With MS2, we obtain for ZrTi2N3 (Cmcm) (remark: doubtful: it includes the strain energy of another functional's geometry) a formation energy of -1.80 eV per atom.
With DFT (PBEsol), we obtain for cubic CsMgF₃ (cesium magnesium fluoride) (Pm3̄m) (+3% uniaxial strain along [111]) an energy relative to the unstrained cell of 4.263 meV/atom and a uniaxial stress, positive in tension of 3.494 GPa.
With PBE+D3(BJ), we obtain for rhombohedral Sb₂S₃ (antimony trisulfide) (R3̄m) (-0.5% biaxial strain in the (0001) plane) (remark: doubtful: the gap is so narrow that the bands may be inverted) a hole mass (harmonic mean over directions) of 0.264 m_e.
With DFT (PBE), we obtain for rhombohedral Co₃NiSi₄ (R3) (+3% biaxial strain in the (0001) plane, other dimensions held) (remark: doubtful) an energy relative to the unstrained cell of 27.67 meV/atom.